First-principles data

LaAu2Pb2 (I4/mmm) by r²SCAN -> V/N 26.9 Å³ per atom
LaRh2B2C (I4/mmm) by DFT-LDA -> V/N 12.5 Å³ per atom
InAuGe2O6 (R3) by GGA-PBEsol (remark: doubtful) -> e-ph resistivity at 300 K (I ∥ ab) 56.87 μΩ·cm, e-ph resistivity at 300 K (I ∥ c) 60.32 μΩ·cm, dimensionless electron–phonon coupling λel-ph 0.550, electron mean free path at 300 K 38.86 nm
FeRh4 (I4/m) by GGA-PBEsol (remark: not the ground state; without LO-TO splitting) -> highest-frequency Γ mode without LO–TO splitting 235 cm-1